With SevenNet-l3i5 (machine-learned potential), we obtain for Mo2Al [#164] a volume of 15.3 Å^3/atom.
With PET-OMAD-S (machine-learned potential), we obtain for Ag2B2TeS2Se [#5] ((001) in-plane biaxial strain of +2.4%) a volume of 18.3 Å^3/atom.
Calculations on TaAuCuZn [#216] with PET-OMat-S (machine-learned potential) yield a volume of 15.7 Å^3/atom.
Calculations on Ru4AlGa3 [Im-3m] with DFT (PBEsol) yield a volume of 13.3 Å^3/atom.
Calculations on W7Cu [#12] with hybrid DFT (HSE06) yield a volume of 15.5 Å^3/atom.
Calculations on Ga2Al2TeSe5 [#1] with DFT (LDA) yield a volume of 25.3 Å^3/atom.
Calculations on Nb2Pd [#69] ((100) in-plane biaxial strain of +1%) with DFT (PBEsol) yield a volume of 16.5 Å^3/atom.
Calculations on AgZnVO4 [#82] with hybrid DFT (HSE06) yield a volume of 15.7 Å^3/atom.
With HISS, we obtain for HfPt2Ga [#194] a volume of 16.9 Å^3/atom.
Calculations on CaAuGaAl2 [#107] with hybrid DFT (HSE06) yield a volume of 19.9 Å^3/atom.
Calculations on ordered Hg0.25Zn0.75S [#8] (at 1 GPa) with hybrid DFT (HSE06) yield a volume of 21.1 Å^3/atom.
With PET-OMat-S (machine-learned potential), we obtain for PbSnS2 [#166] a volume of 26.0 Å^3/atom.
Calculations on Ag2HfWO6 [#148] with DFT (r2SCAN) yield a volume of 12.2 Å^3/atom.
With PET-OMat-S+D3(BJ) (machine-learned potential), we obtain for PbCaO2 [#62] (at 8 GPa) a volume of 15.3 Å^3/atom.
With DFT (r2SCAN), we obtain for Mg4Sc4ZnCu [#65] a volume of 21.0 Å^3/atom.
With hybrid DFT (HSE06), we obtain for Cs2SF4Cl2 [I4/m] a volume of 28.3 Å^3/atom.
With r²SCAN+D4, we obtain for Au3AsTe4 [#121] ((001) in-plane biaxial strain of +2.25%) a volume of 30.5 Å^3/atom.
With r²SCAN+D4, we obtain for Li2HgSiTe4 [#121] a volume of 30.1 Å^3/atom.
With DFT (r2SCAN), we obtain for Ta2HfMoP4 [#156] a volume of 15.9 Å^3/atom.
With WC, we obtain for RbBrF6 [R-3m] (+3% biaxial strain in the (10-10) plane) a volume of 17.5 Å^3/atom.
Calculations on KRb3Pt2H4 [#115] (-1.6% uniaxial strain parallel to [100]) with PET-MAD-S 1.6 (machine-learned potential) yield a volume of 25.2 Å^3/atom.
With DFT (r2SCAN), we obtain for La6Sn3O2 [I4/mmm] a volume of 29.3 Å^3/atom.
With DFT (LDA), we obtain for calcium hexafluorosilicate [#225] a volume of 14.6 Å^3/atom.
With DFT (r2SCAN), we obtain for ZrPt2O6 [#162] a volume of 11.6 Å^3/atom.